[r²SCAN] AlRu2As (space group P4/mmm, tetragonal): magnitude of the Al quadrupole coupling constant = 4.59 MHz, highest zero-field quadrupole resonance frequency of the Al nuclei = 1.38 MHz, arsenic electric field gradient (V_zz) = -1.26 ×10²¹ V/m², arsenic electric field gradient (EFG) asymmetry parameter = 0.00, magnitude of the As quadrupole coupling constant = 9.48 MHz, highest zero-field quadrupole resonance frequency of the As nuclei = 4.74 MHz
[r²SCAN] trigonal K2GeF6: magnitude of the Ge quadrupole coupling constant = 4.56 MHz, highest zero-field quadrupole resonance frequency of the Ge nuclei = 0.760 MHz, fluorine electric field gradient (V_zz) = 13.2 ×10²¹ V/m², fluorine electric field gradient (EFG) asymmetry parameter = 0.10
[r²SCAN] CaEuPd4Tl2 (space group P-6m2): magnitude of the Eu quadrupole coupling constant = 154 MHz, highest zero-field quadrupole resonance frequency of the Eu nuclei = 46.1 MHz, thallium electric field gradient (V_zz) = 38.9 ×10²¹ V/m², thallium electric field gradient (EFG) asymmetry parameter = 0.00
[r²SCAN] Ga2Ir2FeTi2Mg (space group P-4m2, tetragonal): magnitude of the Ga quadrupole coupling constant = 2.12 MHz, highest zero-field quadrupole resonance frequency of the Ga nuclei = 1.07 MHz
[r²SCAN] Pd6HfLa (space group P4/mmm, tetragonal): magnitude of the Hf quadrupole coupling constant = 268 MHz, highest zero-field quadrupole resonance frequency of the Hf nuclei = 57.4 MHz
[r2SCAN+rVV10] YbCsGeTe3 (space group Cmcm, orthorhombic): magnitude of the Ge quadrupole coupling constant = 23.1 MHz, highest zero-field quadrupole resonance frequency of the Ge nuclei = 3.70 MHz
[r²SCAN] Zn4BaGe3 (space group P4/mmm, tetragonal): magnitude of the Zn quadrupole coupling constant = 4.56 MHz, highest zero-field quadrupole resonance frequency of the Zn nuclei = 1.23 MHz
[r²SCAN] Ni9MnNb2 (space group P4/mmm, tetragonal): magnitude of the Mn quadrupole coupling constant = 2.43 MHz, highest zero-field quadrupole resonance frequency of the Mn nuclei = 0.728 MHz
[r²SCAN] AlInAg2Sr (space group Imm2, orthorhombic): magnitude of the In quadrupole coupling constant = 113 MHz, highest zero-field quadrupole resonance frequency of the In nuclei = 18.8 MHz, aluminum electric field gradient (V_zz) = 0.20 ×10²¹ V/m², aluminum electric field gradient (EFG) asymmetry parameter = 0.68, magnitude of the Al quadrupole coupling constant = 0.704 MHz, highest zero-field quadrupole resonance frequency of the Al nuclei = 0.196 MHz
[r²SCAN] CrTaP4 (space group Cm, monoclinic): magnitude of the Cr quadrupole coupling constant = 11.4 MHz, highest zero-field quadrupole resonance frequency of the Cr nuclei = 5.80 MHz
[r²SCAN] IrVGe (space group P-6m2, hexagonal): magnitude of the Ge quadrupole coupling constant = 79.5 MHz, highest zero-field quadrupole resonance frequency of the Ge nuclei = 13.3 MHz
[r²SCAN] Ir2TiZrLa (space group I-4m2, tetragonal): magnitude of the Zr quadrupole coupling constant = 42.4 MHz, highest zero-field quadrupole resonance frequency of the Zr nuclei = 12.7 MHz, titanium electric field gradient (V_zz) = 3.57 ×10²¹ V/m², titanium electric field gradient (EFG) asymmetry parameter = 0.00, magnitude of the Ti quadrupole coupling constant = 21.3 MHz, highest zero-field quadrupole resonance frequency of the Ti nuclei = 4.57 MHz
[r2SCAN+rVV10] InSrI3 (space group Cmcm, orthorhombic): magnitude of the In quadrupole coupling constant = 58.3 MHz, highest zero-field quadrupole resonance frequency of the In nuclei = 9.66 MHz
[r²SCAN] Sn4In3MgBa2 (space group P-4m2, tetragonal): magnitude of the Mg quadrupole coupling constant = 0.373 MHz, highest zero-field quadrupole resonance frequency of the Mg nuclei = 0.112 MHz
[r²SCAN] Sc2MgBiO6 (space group R3, rhombohedral): magnitude of the Mg quadrupole coupling constant = 2.25 MHz, highest zero-field quadrupole resonance frequency of the Mg nuclei = 0.674 MHz
[r2SCAN+U] Bi2CuSe4O12 (space group P21/c, monoclinic): magnitude of the Cu quadrupole coupling constant = 68.4 MHz, highest zero-field quadrupole resonance frequency of the Cu nuclei = 34.2 MHz
[r2SCAN+U] Cr4Mn3AcO12 (space group Im-3, cubic): magnitude of the Cr quadrupole coupling constant = 0.454 MHz, highest zero-field quadrupole resonance frequency of the Cr nuclei = 0.227 MHz, actinium electric field gradient (V_zz) = 0.00 ×10²¹ V/m², oxygen electric field gradient (V_zz) = -6.07 ×10²¹ V/m², oxygen electric field gradient (EFG) asymmetry parameter = 0.11, magnitude of the O quadrupole coupling constant = 3.76 MHz
[r2SCAN+U] MnZnO3 (space group Pnma, orthorhombic): magnitude of the Mn quadrupole coupling constant = 20.2 MHz, highest zero-field quadrupole resonance frequency of the Mn nuclei = 5.89 MHz
[r²SCAN] PtCoSr2N (space group P4/mmm, tetragonal): magnitude of the Co quadrupole coupling constant = 1.15 MHz, highest zero-field quadrupole resonance frequency of the Co nuclei = 0.246 MHz, nitrogen electric field gradient (V_zz) = -2.28 ×10²¹ V/m², nitrogen electric field gradient (EFG) asymmetry parameter = 0.01, magnitude of the N quadrupole coupling constant = 1.13 MHz, highest zero-field quadrupole resonance frequency of the N nuclei = 0.846 MHz
[r2SCAN+U] CaNi2O5 (space group Pmmn, orthorhombic): magnitude of the Ni quadrupole coupling constant = 3.78 MHz, highest zero-field quadrupole resonance frequency of the Ni nuclei = 1.90 MHz
[r2SCAN+rVV10] NbHSeS (space group R3m): magnitude of the S quadrupole coupling constant = 3.79 MHz, highest zero-field quadrupole resonance frequency of the S nuclei = 1.90 MHz
[r²SCAN] SnAlV6 (space group Pm-3, cubic): magnitude of the Al quadrupole coupling constant = 1.65 MHz, highest zero-field quadrupole resonance frequency of the Al nuclei = 0.494 MHz, tin electric field gradient (V_zz) = 1.12 ×10²¹ V/m², tin electric field gradient (EFG) asymmetry parameter = 0.00
[r²SCAN] Hf4CoCu (space group P4/mmm): magnitude of the Cu quadrupole coupling constant = 20.3 MHz, highest zero-field quadrupole resonance frequency of the Cu nuclei = 10.2 MHz
[r²SCAN] Ni9Zr2Ge (space group P4/mmm, tetragonal): magnitude of the Ge quadrupole coupling constant = 1.13 MHz, highest zero-field quadrupole resonance frequency of the Ge nuclei = 0.188 MHz